DFT results

Formula & Space group & System & Functional & Result \\
\hline
K2MgNiSi2O7 & P312 & - & r2SCAN+U & theoretical minimum direct band gap 4.73 eV \\
Mo3GaSi5 & Fmm2 & (100) surface plane & r2SCAN meta-GGA & surface energy per unit area 2.11 J m-2 \\
LuCoB4 & Pbam & - & r2SCAN meta-GGA & shear modulus μ 184 GPa; Young's modulus 435 GPa \\
ScCuSb & P63mc & (10-19) surface plane & GGA-PBEsol & surface energy per unit area 1.27 J m-2 \\